{"formula": "the first intermediate in the aqueous cleavage of the Si-N bond of Si(NH2)3-NH2 (a cluster model of silicon nitride) by acid hydrolysis with H3O⁺", "case": "6 further explicit waters, etchant at 1 mol/L, associative path; at this point: adduct", "xc": "B3LYP-D4/C-PCM", "silicon–nitrogen separation along the bond to the leaving group [Å]": 1.957, "Si–O distance to the incoming group [Å]": 1.898, "angle between the newly bound group and the leaving group at the reaction center [deg]": 179}
{"formula": "InP", "case": "rhodium incorporated on the indium sublattice (RhIn), spin-polarized, total moment 1 μB at charge state +1 and 2 μB at charge state 0", "xc": "DD-r²SCAN", "remark": "the spin is unsure; such values missed their lab check", "photon energy of vertical emission on electron capture at charge +1, if radiative [eV]": 0.75, "vertical defect-to-conduction-band transition energy, initial charge 0 [eV]": 1.09, "vertical photoluminescence energy for hole capture at charge 0 [eV]": 0.39, "vertical photoionisation energy for hole release from charge state +1 [eV]": 0.73}
{"formula": "monoclinic HfO2", "sg": "P21/c", "case": "Mg on Hf's site next to Zr on Hf's site, charge -1, spin 1/2, about C1 symmetry", "xc": "DD-PBE0 on HSE06 geometries", "remark": "this charge is never the stable one", "net unpaired spin on all hafnium atoms combined [electrons]": -0.03, "net unpaired spin on all magnesium atoms combined [electrons]": 0.00, "net unpaired spin on all oxygen atoms combined [electrons]": 1.03, "net unpaired spin on all zirconium atoms combined [electrons]": 0.00}
{"formula": "rutile TiO2", "sg": "P42/mnm", "case": "Ga on Ti's site, net spin 1 μB at charge 0 and 0 μB at charge -1", "xc": "HSE06 hybrid DFT", "remark": "depends on the cell's size; the host also self-traps holes; from an extrapolated curve; such barriers missed their lab check, and real ones can be far lower", "classical barrier for hole capture at charge state -1 (configuration-coordinate diagram) [eV]": 0.19, "Marcus barrier height for hole trapping at the defect with charge -1 [eV]": 0.19}
{"formula": "c-BAs", "case": "platinum interstitial defect (Ptᵢ)", "xc": "G₀W₀@r²SCAN + r²SCAN relaxation energies", "remark": "a lower state may be missing; spin-orbit coupling matters here, and is left out; less sure for a partly filled d or f shell; not converged with the cell's size; not checked against measurements", "(0/+) charge transition level above the VBM [eV]": 0.33}
{"formula": "polar orthorhombic (Pca21) ZrO2 with Sr on 6.25% of the cation sites and compensating vacancies on 3.12% of the O sites", "case": "(001) film at -2% biaxial strain, one quasi-random Zr30Sr2O62 cell, uniform polarization reversal with oxygen crossing the cation planes, through Pbcm", "xc": "r²SCAN+rVV10", "average relative displacement of anions and cations on polarization reversal [Å]": 0.670, "effective anion charge averaged over the switching path [e]": -1.94}
{"formula": "monoclinic HfO2(001) between Ti3AlC(001) electrodes", "case": "added C atom (bonded to 1 Al at 2.01 Å, 2 Hf at 2.11 to 2.20 Å and 2 Ti at 2.19 to 2.59 Å; 1.5 Å outside the electrode's outer plane) at C on O's site (1.5 Å outside the electrode's outer plane) in a stack", "xc": "PBEsol ΔSCF on r²SCAN geometries", "remark": "atoms' shifts narrowly missed their lab check; one small model of the interface; atoms move off their sites; the stack's own moments are left out", "C 1s BE (vs. E_F, calibrated to one measured line) [eV]": 282.59, "C 1s core-level shift (CLS) referenced to the mean binding energy within the electrode in the absence of the defect [eV]": 0.24, "initial-state contribution to the C 1s core-level shift relative to the mean line position inside the electrode without the defect [eV]": 0.30, "final-state shift ΔE_final(C 1s) from the defect-free electrode-interior average [eV]": -0.06}
{"formula": "bare Ti(0001) surface", "case": "ordered monolayer of the thiol C10H5F17S (R-SH → RS* + ½ H2, R = 1H,1H,2H,2H-perfluorodecyl), 3.37 × 10¹⁴ molecules/cm², 1 per cell", "xc": "optB88-vdW on rev-vdW-DF2 geometries", "remark": "not checked against measurements; r2SCAN+rVV10's magnetism here may be an artefact; noisy by about 0.05 eV", "work function Φ of the uncoated substrate [eV]": 4.58}